tetragonal Th4CuSe3 (No. 139) | Boltzmann equation in r2SCAN+rVV10 | r2SCAN BTE coherent share of κ_lat at room temperature 0.60 % | average phonon broadening relative to mode frequency at room temperature from the BTE with the r2SCAN functional 0.86 %
ZrW2O8 (C2/m) | Boltzmann equation in r2SCAN+rVV10 | r2SCAN BTE coherent share of κ_lat at room temperature 10.87 % | lattice thermal conductivity anisotropy ratio κ_max/κ_min at room temperature (BTE, r2SCAN) 2.25 | 300 K lattice thermal conductivity (LTC) in the lowest-κ direction from r2SCAN Boltzmann transport calculations 1.92 W m-1 K-1 | average phonon broadening relative to mode frequency at room temperature from the BTE with the r2SCAN functional 3.66 % | isotropically averaged lattice contribution to the thermal conductivity at room temperature (vdW-corrected r2SCAN) 3.49 W m-1 K-1 [lab value: ZrW2O8 (P213): thermal conductivity = 0.8 W/(m K) (298 K)]
rocksaline MoMgN2 | Boltzmann equation in r2SCAN | r2SCAN BTE coherent share of κ_lat at room temperature 0.25 % | maximum-to-minimum directional phonon thermal conductivity ratio at room temperature from the r²SCAN functional 2.2 | smallest principal value of the lattice thermal conductivity tensor at room temperature calculated with the r²SCAN functional 30.53 W m-1 K-1 | mean fractional phonon linewidth ⟨Γ/ω⟩ at room temperature from r²SCAN 0.4 % | Tr(κL)/3 at room temperature from DFT (r2SCAN) and the Boltzmann transport equation 55.02 W m-1 K-1
monoclinic CuBaSiTe3 (No. 7) | Boltzmann equation in r2SCAN+rVV10 | r2SCAN BTE coherent share of κ_lat at room temperature 28.09 % | lattice thermal conductivity anisotropy ratio κ_max/κ_min at room temperature (BTE, r2SCAN) 1.07 | 300 K lattice thermal conductivity (LTC) in the lowest-κ direction from r2SCAN Boltzmann transport calculations 0.47 W m-1 K-1 | average phonon broadening relative to mode frequency at room temperature from the BTE with the r2SCAN functional 4.09 % | Tr(κL)/3 at room temperature from DFT (r2SCAN) and the Boltzmann transport equation 0.48 W m-1 K-1
triclinic Cu3Y7Te12 (No. 1) | Boltzmann equation in r2SCAN+rVV10 | r2SCAN BTE coherent share of κ_lat at room temperature 13.30 % | lattice thermal conductivity anisotropy ratio κ_max/κ_min at room temperature (BTE, r2SCAN) 1.91 | 300 K lattice thermal conductivity (LTC) in the lowest-κ direction from r2SCAN Boltzmann transport calculations 1.00 W m-1 K-1 | average phonon broadening relative to mode frequency at room temperature from the BTE with the r2SCAN functional 1.99 % | Tr(κL)/3 at room temperature from DFT (r2SCAN) and the Boltzmann transport equation 1.57 W m-1 K-1
SrAl2O4 (P21) | Boltzmann equation in r2SCAN | r2SCAN BTE coherent share of κ_lat at room temperature 20.46 % | lattice thermal conductivity anisotropy ratio κ_max/κ_min at room temperature (BTE, r2SCAN) 1.15 | 300 K lattice thermal conductivity (LTC) in the lowest-κ direction from r2SCAN Boltzmann transport calculations 2.51 W m-1 K-1 | mean fractional phonon linewidth ⟨Γ/ω⟩ at room temperature from r²SCAN 2.3 % | Tr(κL)/3 at room temperature from DFT (r2SCAN) and the Boltzmann transport equation 2.73 W m-1 K-1
ZnAlSbTe (R3m) | Boltzmann equation in r2SCAN | r2SCAN BTE coherent share of κ_lat at room temperature 0.26 % | lattice thermal conductivity anisotropy ratio κ_max/κ_min at room temperature (BTE, r2SCAN) 1.12 | 300 K lattice thermal conductivity (LTC) in the lowest-κ direction from r2SCAN Boltzmann transport calculations 14.38 W m-1 K-1 | average phonon broadening relative to mode frequency at room temperature from the BTE with the r2SCAN functional 0.66 % | isotropic average of the lattice thermal conductivity at room temperature at the r2SCAN level 15.5 W m-1 K-1
monoclinic Sr2CN2Cl2 (No. 12) | Boltzmann equation in r2SCAN | r2SCAN BTE coherent share of κ_lat at room temperature 3.33 % | lattice thermal conductivity anisotropy ratio κ_max/κ_min at room temperature (BTE, r2SCAN) 1.41 | 300 K lattice thermal conductivity (LTC) in the lowest-κ direction from r2SCAN Boltzmann transport calculations 3.39 W m-1 K-1 | average phonon broadening relative to mode frequency at room temperature from the BTE with the r2SCAN functional 1.90 % | isotropic average of the lattice thermal conductivity at room temperature at the r2SCAN level 4.19 W m-1 K-1
tetragonal BeAg2SiTe4 (No. 82) | Boltzmann equation in r2SCAN+rVV10 | r2SCAN BTE coherent share of κ_lat at room temperature 6.00 % | lattice thermal conductivity anisotropy ratio κ_max/κ_min at room temperature (BTE, r2SCAN) 1.21 | 300 K lattice thermal conductivity (LTC) in the lowest-κ direction from r2SCAN Boltzmann transport calculations 1.32 W m-1 K-1 | average phonon broadening relative to mode frequency at room temperature from the BTE with the r2SCAN functional 2.70 % | Tr(κL)/3 at room temperature from DFT (r2SCAN) and the Boltzmann transport equation 1.50 W m-1 K-1 | mean phonon thermal conductivity κph at room temperature and 20 nm grain size calculated using r2SCAN with van der Waals corrections 0.662 W m-1 K-1
rhombohedral AlGaZn3O6 (No. 160) | Boltzmann equation in r2SCAN | r2SCAN BTE coherent share of κ_lat at room temperature 2.00 % | lattice thermal conductivity anisotropy ratio κ_max/κ_min at room temperature (BTE, r2SCAN) 1.56 | 300 K lattice thermal conductivity (LTC) in the lowest-κ direction from r2SCAN Boltzmann transport calculations 10.21 W m-1 K-1 | average phonon broadening relative to mode frequency at room temperature from the BTE with the r2SCAN functional 1.90 % | Tr(κL)/3 at room temperature from DFT (r2SCAN) and the Boltzmann transport equation 14.02 W m-1 K-1 | average lattice thermal conductivity at room temperature for a grain size of 20 nm (r2SCAN) 5.51 W m-1 K-1
orthorhombic CaSrSi (No. 62) | Boltzmann equation in r2SCAN | r2SCAN BTE coherent share of κ_lat at room temperature 6.00 % | maximum-to-minimum directional phonon thermal conductivity ratio at room temperature from the r²SCAN functional 1.1 | smallest principal value of the lattice thermal conductivity tensor at room temperature calculated with the r²SCAN functional 2.35 W m-1 K-1 | mean fractional phonon linewidth ⟨Γ/ω⟩ at room temperature from r²SCAN 1.7 % | Tr(κL)/3 at room temperature from DFT (r2SCAN) and the Boltzmann transport equation 2.48 W m-1 K-1
tetragonal AlInCu2Se4 (No. 82) | Boltzmann equation in r2SCAN+rVV10 | r2SCAN BTE coherent share of κ_lat at room temperature 1.94 % | lattice thermal conductivity anisotropy ratio κ_max/κ_min at room temperature (BTE, r2SCAN) 1.02 | 300 K lattice thermal conductivity (LTC) in the lowest-κ direction from r2SCAN Boltzmann transport calculations 5.41 W m-1 K-1 | r2SCAN+vdW average phonon linewidth-to-frequency ratio at room temperature 2.1 % | Tr(κL)/3 at room temperature from DFT (r2SCAN) and the Boltzmann transport equation 5.44 W m-1 K-1